Calculated properties

compound  space group  system  method  remark  result
Au  Fm-3m  Ni on Au's site at the 1/2⟨110⟩ 60° dislocation, Burgers vector 1/2⟨110⟩, line along ⟨110⟩, glide plane (111), one defect per 8.7 Å of line  GGA-PBEsol  -  bulk value of the shortest Ni bond length 2.82 angstrom; q_Löwdin(Ni), bulk 0.17 e
GaP  F-43m  Ni on Ga's site at the P core of the 30° Shockley partial, Burgers vector 1/6⟨112⟩, line along ⟨110⟩, glide plane (111), core structure: glide set, with its core atoms paired along the line, one defect per 15.4 Å of line  r²SCAN  -  nearest-neighbor distance of Ni in bulk, q = -1 2.27 angstrom; Löwdin atomic charge on Ni in the bulk (q = -1) 0.83 e; Hirshfeld-projected atomic moment of nickel in the bulk for defect charge -1 1.23 μ_B
interstitial Ni atom in hydrogenated amorphous carbon (a-C:H) containing 36 at.% H  -  charge -1, mean over cells' lowest sites  r²SCAN  this method missed its lab check; the glass is a bond-switching model  NN distance around Ni 1.91 angstrom
additional nickel atom in the amorphous AlN matrix  -  charge +2, mean over cells' lowest sites  r²SCAN  this method missed its lab check; a learned potential made the glass  NN distance around Ni 1.86 angstrom